According to DFT (r2SCAN), LaMgNi4 (F-43m) has a formation energy of -0.24 eV/atom.
At the DFT (r2SCAN) level, AlIr<sub>2</sub>Sm<sub>2</sub> (Immm) shows a formation energy of -0.93 eV/atom.